Computed values

tetragonal CuGa3P2Se2 [No. 115], gap: HSE06, wavelength: 589, thickness: 500 by r²SCAN with independent particles and HSE06's gap, where absorption reaches 1 per μm → photon energy at which the absorption coefficient reaches 1 μm⁻¹ 1.65 eV